Computed values

* AlBP₂ in #156: HSE06@PBE calculated band gap 1.09 eV
* Ru₃Rh in #221: PBE volume 13.9 Å³ per atom
* HfZr₂O₆ in #71, at 4 gigapascals: PBE calculated band gap 3.62 eV
* TiTaW₂Mo₄ in #123, +2.25% equibiaxial strain in (001), other strain components zero: PET-OMAD-S (machine-learned potential) energy relative to the unstrained cell 25.45 meV/atom, mean in-plane stress, positive in tension 11.09 GPa
* SrAl₂SnO₆ in #121: PBE0@PBE calculated smallest direct gap 3.135 eV
* Pt₂AuAg in #25: PBEsol energy of formation 0.00 eV per atom
* VCr₂AlO₆ in #146: PBE (remark: not the ground state) energy of formation -2.24 eV per atom
* Ta₂CN in #187, [0001] axis strained uniaxially by +2.4%: optB88-vdW volume 11.4 Å³ per atom